DFT results

At the evGW0@PBEsol level, BaTe (space group P63/mmc) shows a theoretical Eg of 2.38 eV.
At the revTPSS level, rhombohedral SbGaF₆ (space group R3̄, No. 148) (on the lattice of SbAlF6) shows a theoretical Eg of 3.97 eV.
At the HSE06 level, monoclinic In₂ZrF₆ (space group C2/m, No. 12) (+1% uniaxial strain along [100]) shows a theoretical Eg of 3.50 eV.
At the HSE12s level, RhCuAl2 (space group P63mc) shows a theoretical Eg of 0.00 eV.
At the r2SCAN+SOC level, Ti6AgGa (space group P-6m2) shows a theoretical Eg of 0.00 eV.
At the SCAN0 level, tetragonal CsCaP (space group P4/nmm, No. 129) (-1% biaxial strain in the (001) plane) shows a theoretical Eg of 3.24 eV.
According to PBEsol, orthorhombic Al₅PAs₂Sb₂ (space group Imm2, No. 44) has a theoretical Eg of 0.85 eV.
According to r2SCAN+D4, rhombohedral MgHgZn₂S₄ (space group R3m, No. 160) (+2.4% biaxial strain in the (0001) plane) has a theoretical Eg of 1.37 eV.
According to WC, tetragonal CaCl₂ (space group P4₂/mnm, No. 136) has a theoretical Eg of 5.27 eV. In the lab, CaCl2 (Pnnm) shows a band gap of 10.5 eV (single crystal, XPS and quantum yield).
According to HSE06+D3(BJ), Se4I4Br3Cl (space group P1) has a theoretical Eg of 1.65 eV.
According to DSH, monoclinic CaHfF₆ (space group C2/m, No. 12) has a theoretical Eg of 14.06 eV.
According to LDA, Zr3Co4Ge4 (space group Immm) (-0.8% biaxial strain in the (001) plane) has a theoretical Eg of 0.00 eV.
At the SOGGA11 level, SbCrO3 (space group R3c) shows a theoretical Eg of 1.44 eV.
According to LDA, orthorhombic Pb₂SnS₃ (space group Immm, No. 71) (+0.5% biaxial strain in the (010) plane) has a theoretical Eg of 0.00 eV.
According to HISS, monoclinic BaC₂ (space group C2/c, No. 15) has a theoretical Eg of 3.83 eV.
At the BEEF-vdW level, triclinic MnScAlS₂Se₂ (space group P1, No. 1) shows a theoretical Eg of 1.65 eV.